r²SCAN+rVV10 gives BaAg<sub>4</sub>Se<sub>3</sub> [Cmcm] a mass density of 7.08 g/cm³, an energy relative to the most stable decomposition products of 12 meV/atom and a crystal binding energy relative to isolated atoms of 3.57 eV atom⁻¹.